Calculated properties

[PBEsol+DMFT] D019 Co3W (space group P6_3/mmc), substitutional gold impurity at the cobalt site (Au_{Co}), substituted fraction x = 1/18: maximum dynamically screened moment of a d shell in the paramagnetic state = 0.267 Bohr magnetons, maximum instantaneous local moment of a d shell = 1.474 Bohr magnetons
[PBEsol+DMFT] MoNbSeTe3 (space group P3m1): maximum dynamically screened moment of a d shell in the paramagnetic state = 0.304 Bohr magnetons, maximum instantaneous local moment of a d shell = 1.796 Bohr magnetons
[PBEsol+DMFT] MnK2I5 (100) surface (space group I4mm), film 4.2 angstroms in thickness: maximum dynamically screened moment of a d shell in the paramagnetic state = 4.373 Bohr magnetons, maximum instantaneous local moment of a d shell = 4.447 Bohr magnetons
[PBEsol+DMFT] Zr2Co3Al (space group P63/mmc): maximum dynamically screened moment of a d shell in the paramagnetic state = 0.132 Bohr magnetons, maximum instantaneous local moment of a d shell = 1.448 Bohr magnetons, quasiparticle mass enhancement 1/Z = 1.246
[PBEsol+DMFT] Al4Co6NiCu (space group I4/mmm): maximum dynamically screened moment of a d shell in the paramagnetic state = 0.431 Bohr magnetons, maximum instantaneous local moment of a d shell = 1.434 Bohr magnetons, quasiparticle mass enhancement 1/Z = 1.887
[PBEsol+DMFT] AlCu3Ti2 (space group P6_3/mmc): maximum dynamically screened moment of a d shell in the paramagnetic state = 0.712 Bohr magnetons, maximum instantaneous local moment of a d shell = 1.763 Bohr magnetons
[PBEsol+DMFT] Fe2P2O7 (space group P21/c): maximum dynamically screened moment of a d shell in the paramagnetic state = 3.880 Bohr magnetons, maximum instantaneous local moment of a d shell = 3.896 Bohr magnetons
[PBEsol+DMFT] nickel germanide (space group P2_13): maximum dynamically screened moment of a d shell in the paramagnetic state = 0.039 Bohr magnetons, maximum instantaneous local moment of a d shell = 0.973 Bohr magnetons, quasiparticle mass enhancement 1/Z = 1.188
[PBEsol+DMFT] Ni4Ca3Si4N3 (space group I4/mmm), substitutional aluminum impurity at the silicon site (Al_{Si}) (site 1 of 2), Al doping level: 25%: maximum dynamically screened moment of a d shell in the paramagnetic state = 0.030 Bohr magnetons, maximum instantaneous local moment of a d shell = 0.974 Bohr magnetons
[PBEsol+DMFT] TlMnAsI6 (space group P312), (11-20) surface, 3.7 Å film: maximum dynamically screened moment of a d shell in the paramagnetic state = 4.840 Bohr magnetons, maximum instantaneous local moment of a d shell = 4.856 Bohr magnetons
[PBEsol+DMFT] Ga4Co5Cr (110) surface (space group P4/mmm), film 4.0 angstroms in thickness: maximum dynamically screened moment of a d shell in the paramagnetic state = 0.966 Bohr magnetons, maximum instantaneous local moment of a d shell = 2.283 Bohr magnetons, quasiparticle mass enhancement 1/Z = 2.637
[PBEsol+DMFT] Sn3CoFe2 (space group Cmmm): maximum dynamically screened moment of a d shell in the paramagnetic state = 1.255 Bohr magnetons, maximum instantaneous local moment of a d shell = 2.033 Bohr magnetons, quasiparticle mass enhancement 1/Z = 2.976
[PBEsol+DMFT] Al2CoRu2 (001) surface (space group I4/mmm), film 7.0 angstroms in thickness: maximum dynamically screened moment of a d shell in the paramagnetic state = 1.523 Bohr magnetons, maximum instantaneous local moment of a d shell = 1.882 Bohr magnetons, quasiparticle mass enhancement 1/Z = 2.866
[PBEsol+DMFT] CoPtNiAl (space group R3m), (11-20) surface, 5.4 Å film: maximum dynamically screened moment of a d shell in the paramagnetic state = 1.302 Bohr magnetons, maximum instantaneous local moment of a d shell = 1.721 Bohr magnetons, quasiparticle mass enhancement 1/Z = 3.113
[PBEsol+DMFT] RuWV (100) surface (space group P4/nmm), film 4.5 angstroms in thickness: maximum dynamically screened moment of a d shell in the paramagnetic state = 0.782 Bohr magnetons, maximum instantaneous local moment of a d shell = 2.062 Bohr magnetons, quasiparticle mass enhancement 1/Z = 1.516
[PBEsol+DMFT] NbCrSr2O6 (space group C2/m), substitutional nitrogen impurity at the oxygen site (N_{O}) (5-fold site), substituted fraction x = 1/18 (remark: not the ground state): maximum dynamically screened moment of a d shell in the paramagnetic state = 2.859 Bohr magnetons, maximum instantaneous local moment of a d shell = 3.028 Bohr magnetons